First-principles data

We ran rev-vdW-DF2 on the reaction RuO(chd)* → Ru(chd)* + O* on Ru(10-11) (chd: 1,3-cyclohexadiene) (remark: this method missed its lab check) and found that its activation barrier from the adsorbed reactant is 0.39 eV. When scission of surface-bound Mo(CH₂CHCH₂)(CO) into surface-bound Mo(CH₂CHCH₂) and CO on Mo(111) is calculated with r²SCAN+rVV10//rev-vdW-DF2 (remark: the same calculation in rev-vdW-DF2 missed its lab check; the saddle has no imaginary mode on a rigid slab), the activation barrier from the adsorbed reactant is 0.03 eV.